Computed values

(1 0 0) Ag₂Zn₈Ga surface (C2/m), d_slab = 13.4 Å / DFT-HSE06 / calculated band-gap energy: 0.00 eV
MgPdGa (Pnma) / DFT-HSE06 / calculated band-gap energy: 0.00 eV
Ta₃Mo₅ (Im3̄m) / HSE12+SOC / calculated band-gap energy: 0.00 eV
InAlBSb₃ (Cm) / HSEsol / calculated band-gap energy: 0.19 eV
RuPdGa₂ (Fm3̄m) / HSEsol / calculated band-gap energy: 0.00 eV
Y2O2Se (I4/mmm) / DFT-HSE06 / calculated band-gap energy: 2.96 eV
(1 1 0) Ta₂MoMn surface (P4/mmm), d_slab = 4.4 Å / DFT-HSE06 / calculated band-gap energy: 0.00 eV
GaSF (Pnnm), two-dimensional structure, 3L / rVV10 / calculated band-gap energy: 2.92 eV
InGaSSe (Pmn21) / DFT-r2SCAN (remark: doubtful: it relaxed to a cell whose proportions differ from the given one's by over 8%) / calculated band-gap energy: 2.13 eV
V2NAs (P63/mmc), (11-20) surface, 4.6 Å film / DFT-r2SCAN / calculated band-gap energy: 0.00 eV
Co₅CuAl₆ (Cmmm) / vdW-DF2 / calculated band-gap energy: 0.00 eV
Ni₃Fe (P4/mmm) / HSE12s / calculated band-gap energy: 0.00 eV
(0 1 0) Zr₂TiC₂ surface (C2/m), d_slab = 7.0 Å / HSE12s / calculated band-gap energy: 0.00 eV
(1 1 0) Nb₂Te surface (C2/m), d_slab = 10.2 Å / HISS / calculated band-gap energy: 0.00 eV
Ba₃Ta₂TiO₉ (P3̄m1) / TASK / calculated band-gap energy: 0.00 eV
Cd3SnS2TeSe (Pmm2) / DFT-PBEsol / calculated band-gap energy: 0.00 eV
Nb4W2Mo3 (P-3m1), (11-20) surface, 6.8 Å film / HISS / calculated band-gap energy: 0.00 eV
Cd₂Zn₂S₃Se (Cm) / DFT-HSE06 / calculated band-gap energy: 2.34 eV
SnSiO4 (Cmmm) / HSE06@PBE / calculated band-gap energy: 4.13 eV
Ni4SnSiO8 (F-43m) / DFT-HSE06 / calculated band-gap energy: 3.39 eV
(0 0 1) FrGaS₂ surface (C2/c), d_slab = 5.4 Å / DFT-HSE06 / calculated band-gap energy: 3.77 eV
(1 1 0) CdZnS₂ surface (I4̄2d), d_slab = 7.9 Å / HSE12s / calculated band-gap energy: 3.14 eV
LuMn2Ge2 (I4/mmm), (100) surface, 5.8 Å film / DFT-HSE06 / calculated band-gap energy: 0.00 eV
Ca₃Cu₄Ga₄ (I4̄3m) / DFT-PBEsol / calculated band-gap energy: 0.00 eV
MgCdZn₂Te₄ (P3m1) / DFT-r2SCAN / calculated band-gap energy: 1.64 eV
PtCu2 (P-3m1) / DFT-HSE06 / calculated band-gap energy: 0.00 eV
BaNi3 (R-3m), (11-20) surface, 10.2 Å film / HISS / calculated band-gap energy: 0.00 eV
(0 0 1) RbBeF₃ surface (P2₁2₁2₁), d_slab = 18.8 Å / HSEsol / calculated band-gap energy: 8.39 eV
BaSn₂Te₃ (P1̄) / DFT (LDA) / calculated band-gap energy: 0.71 eV
InGa2TeSe2 (Cm) / rVV10 (remark: doubtful: the gap is so narrow that the bands may be crossed or inverted) / calculated band-gap energy: 0.10 eV
Cs₄PdPtTe₄ (C2/m) / DFT-HSE06 / calculated band-gap energy: 1.39 eV
BaLaSi2 (Cmcm) / r²SCAN+rVV10 / calculated band-gap energy: 0.00 eV